First-principles data

| Crystal | Symmetry | Case | Functional | Remark | Result |
|---|---|---|---|---|---|
| monoclinic V2Al3 | C2/m, no. 12 | Ge substituting for Al (14-fold site), with 16.7% germanium | DFT (PBEsol) | doubtful: the average over energy may be far from the value at the Fermi level itself, and can even change the other way | density of states within about 0.4 eV of the Fermi level 0.514 states/eV per atom |
| monoclinic MgCo6Zn6 | C2/m, no. 12 | - | HSE12 | - | density of states within about 0.4 eV of the Fermi level 0.196 states/eV per atom; spin polarisation near the Fermi level 36.02 %; largest spin moment on one atom 1.910 μB |
| tetragonal PtCu2Al | P4/mmm, no. 123 | - | DFT (LDA) | - | density of states within about 0.4 eV of the Fermi level 0.365 states/eV per atom |
| hexagonal TaW2 | P63/mmc, no. 194 | - | r2SCAN+SOC | - | density of states within about 0.4 eV of the Fermi level 0.718 states/eV per atom |
| orthorhombic Mg5VRh6 | Cmmm, no. 65 | - | vdW-DF-C09 | - | density of states within about 0.4 eV of the Fermi level 0.475 states/eV per atom |
| orthorhombic ScCu2Ag3 | Imm2, no. 44 | - | DFT (r2SCAN) | - | density of states within about 0.4 eV of the Fermi level 0.515 states/eV per atom |
| orthorhombic TiV5W6 | Immm, no. 71 | - | DFT (r2SCAN) | - | density of states within about 0.4 eV of the Fermi level 0.958 states/eV per atom |
| orthorhombic Ta2NbMoTe8 | Imm2, no. 44 | P substituting for Te (site 4 of 4), with 12.5% phosphorus | DFT (r2SCAN) | doubtful: the cells may differ in a second way, such as a distortion that only some of them made, so their differences needn't come from the stated change | density of states within about 0.4 eV of the Fermi level 0.527 states/eV per atom |
| hexagonal NbMn2 | P63/mmc, no. 194 | neutral missing Nb atom, supercell size: 36 atoms | DFT (r2SCAN) | - | density of states within about 0.4 eV of the Fermi level 1.244 states/eV per atom |
| monoclinic ScIBr | P21/m, no. 11 | - | rVV10 | - | density of states within about 0.4 eV of the Fermi level 0.785 states/eV per atom |
| rhombohedral TaNb5C6 | R32, no. 155 | O substituting for C (site 3 of 3), 1 of 12 replaced | DFT (PBEsol) | - | density of states within about 0.4 eV of the Fermi level 0.459 states/eV per atom |
| monoclinic LaPtGe2 | P21/m, no. 11 | neutral missing Pt atom, supercell size: 32 atoms | DFT (r2SCAN) | - | density of states within about 0.4 eV of the Fermi level 0.394 states/eV per atom |
| FePt6Cu | P4/mmm | - | r2SCAN+rVV10 | - | density of states within about 0.4 eV of the Fermi level 0.756 states/eV per atom; spin polarisation near the Fermi level -5.20 %; largest spin moment on one atom 3.559 μB |
| orthorhombic RhCo2Ni3Al6 | Amm2, no. 38 | neutral Al on the Ni site (site 2 of 3), supercell size: 24 atoms | hybrid DFT (HSE06) | doubtful: the cells may be in different spin or electronic states, so their differences needn't come from the stated change | density of states within about 0.4 eV of the Fermi level 0.238 states/eV per atom |
| hexagonal WMo2C3 | P-62m, no. 189 | Ge substituting for C, 1 of 18 replaced | hybrid DFT (HSE06) | - | density of states within about 0.4 eV of the Fermi level 0.168 states/eV per atom |
| cubic Pd7Te | Fm-3m, no. 225 | - | SG4 | - | density of states within about 0.4 eV of the Fermi level 1.205 states/eV per atom |
| tetragonal La2Rh3ZnSi4 | P-4m2, no. 115 | - | DFT (PBEsol) | - | density of states within about 0.4 eV of the Fermi level 0.623 states/eV per atom |
| AgP2VS6 | - | neutral S vacancy (site 1 of 3) in a sheet, 20-atom cell | rev-vdW-DF2+SOC | not the ground state | density of states within about 0.4 eV of the Fermi level 0.322 states/eV per atom; net spin moment of the cell 2.02 μB; largest spin moment on one atom 1.218 μB; largest orbital moment on one atom, in size 0.020 μB |
| orthorhombic Mg2PtPd3 | Cmmm, no. 65 | neutral B interstitial, supercell size: 36 atoms | DFT (r2SCAN) | - | density of states within about 0.4 eV of the Fermi level 0.400 states/eV per atom |
| orthorhombic Ti3CS | Cmcm, no. 63 | neutral missing C atom, supercell size: 30 atoms | DFT (r2SCAN) | - | density of states within about 0.4 eV of the Fermi level 0.487 states/eV per atom |
| cubic PtZn7 | Fm-3m, no. 225 | Pd substituting for Pt, with 25% palladium | optB88-vdW | - | density of states within about 0.4 eV of the Fermi level 0.283 states/eV per atom |
| orthorhombic Au4In3Sb | Pmm2, no. 25 | Hg substituting for Au (next to 2 Au, 3 In and 4 Sb), with 25% mercury | HSE12s+SOC | - | density of states within about 0.4 eV of the Fermi level 0.318 states/eV per atom |
| tetragonal Ni4AuGa3 | P4/mmm, no. 123 | neutral Au on the Ga site (site 1 of 3), supercell size: 32 atoms | HSE03 | - | density of states within about 0.4 eV of the Fermi level 0.363 states/eV per atom |
| monoclinic Hf2ZrNi4Si4 | C2/m, no. 12 | - | DFT (r2SCAN) | - | density of states within about 0.4 eV of the Fermi level 0.345 states/eV per atom |